First-principles data

According to scalar-relativistic r2SCAN, an isolated neutral Na–Rb atom pair (spin treatment: unrestricted, state: lowest found) has an expectation value of S² (0.2 Å apart) of 2.00, an expectation value of S² (0.25 Å apart) of 2.00, an expectation value of S² (0.3 Å apart) of 1.00, an expectation value of S² (0.35 Å apart) of 1.00, an expectation value of S² (0.4 Å apart) of 1.00 and an expectation value of S² (0.45 Å apart) of 1.00.
According to scalar-relativistic r2SCAN, an isolated pair of neutral Xe and W atoms (lowest electronic state found, spin-unrestricted) has an expectation value of S² (0.9 Å apart) of 2.01, an expectation value of S² (1 Å apart) of 2.01, an expectation value of S² (1.1 Å apart) of 2.02, an expectation value of S² (1.2 Å apart) of 2.02, an expectation value of S² (1.3 Å apart) of 2.01 and an expectation value of S² (1.4 Å apart) of 0.00.
According to scalar-relativistic r2SCAN, an isolated neutral Ca–Sb atom pair (spin treatment: unrestricted, state: lowest found) has an expectation value of S² (0.6 Å apart) of 3.76, an expectation value of S² (0.7 Å apart) of 3.76, an expectation value of S² (0.8 Å apart) of 3.76, an expectation value of S² (0.9 Å apart) of 3.76, an expectation value of S² (1 Å apart) of 0.75 and an expectation value of S² (1.1 Å apart) of 0.75.
At the scalar-relativistic r2SCAN level, an isolated neutral N–Tl atom pair (spin treatment: unrestricted, state: lowest found) shows an expectation value of S² (0.2 Å apart) of 0.00, an expectation value of S² (0.25 Å apart) of 0.00, an expectation value of S² (0.3 Å apart) of 0.00, an expectation value of S² (0.35 Å apart) of 0.00, an expectation value of S² (0.4 Å apart) of 0.00 and an expectation value of S² (0.45 Å apart) of 0.00.
At the scalar-relativistic r2SCAN level, an isolated neutral Rb–Ir atom pair (spin treatment: unrestricted, state: lowest found) shows an expectation value of S² (2.4 Å apart) of 2.02.
At the scalar-relativistic r2SCAN level, an isolated neutral Cr–Co atom pair (spin treatment: unrestricted, state: lowest found) shows an expectation value of S² (0.5 Å apart) of 0.76, an expectation value of S² (0.6 Å apart) of 3.75, an expectation value of S² (0.7 Å apart) of 3.77, an expectation value of S² (0.8 Å apart) of 3.77, an expectation value of S² (0.9 Å apart) of 3.79 and an expectation value of S² (1 Å apart) of 3.80.
At the scalar-relativistic r2SCAN level, an isolated pair of neutral Mn and Os atoms (lowest electronic state found, spin-unrestricted) shows an expectation value of S² (0.7 Å apart) of 3.81, an expectation value of S² (0.8 Å apart) of 3.80, an expectation value of S² (0.9 Å apart) of 3.81, an expectation value of S² (1 Å apart) of 3.82, an expectation value of S² (1.1 Å apart) of 3.76 and an expectation value of S² (1.2 Å apart) of 3.76.
At the scalar-relativistic r2SCAN level, an isolated neutral F–Sn atom pair (spin treatment: unrestricted, state: lowest found) shows an expectation value of S² (1.1 Å apart) of 0.76, an expectation value of S² (1.2 Å apart) of 0.76, an expectation value of S² (1.3 Å apart) of 0.76, an expectation value of S² (1.4 Å apart) of 0.76, an expectation value of S² (1.5 Å apart) of 0.76 and an expectation value of S² (1.6 Å apart) of 0.76.
At the scalar-relativistic r2SCAN level, an isolated neutral K–Ag atom pair (spin treatment: unrestricted, state: lowest found) shows an expectation value of S² (0.25 Å apart) of 0.00, an expectation value of S² (0.3 Å apart) of 0.00, an expectation value of S² (0.35 Å apart) of 2.01, an expectation value of S² (0.4 Å apart) of 1.01, an expectation value of S² (0.45 Å apart) of 1.00 and an expectation value of S² (0.5 Å apart) of 2.01.
At the scalar-relativistic r2SCAN level, an isolated neutral Sn–Ir atom pair (spin treatment: unrestricted, state: lowest found) shows an expectation value of S² (0.9 Å apart) of 0.76, an expectation value of S² (1 Å apart) of 0.76, an expectation value of S² (1.1 Å apart) of 0.76, an expectation value of S² (1.2 Å apart) of 0.76, an expectation value of S² (1.3 Å apart) of 0.76 and an expectation value of S² (1.4 Å apart) of 0.76.
According to scalar-relativistic r2SCAN, an isolated neutral Ar–Au atom pair (spin treatment: unrestricted, state: lowest found) has an expectation value of S² (0.7 Å apart) of 0.75, an expectation value of S² (0.8 Å apart) of 0.75, an expectation value of S² (0.9 Å apart) of 0.75, an expectation value of S² (1 Å apart) of 0.75, an expectation value of S² (1.1 Å apart) of 0.75 and an expectation value of S² (1.2 Å apart) of 0.76.
At the scalar-relativistic r2SCAN level, an isolated neutral Se–In atom pair (spin treatment: unrestricted, state: lowest found) shows an expectation value of S² (1.4 Å apart) of 0.75, an expectation value of S² (1.5 Å apart) of 0.75, an expectation value of S² (1.6 Å apart) of 0.75, an expectation value of S² (1.8 Å apart) of 0.76, an expectation value of S² (2 Å apart) of 0.76 and an expectation value of S² (2.2 Å apart) of 0.76.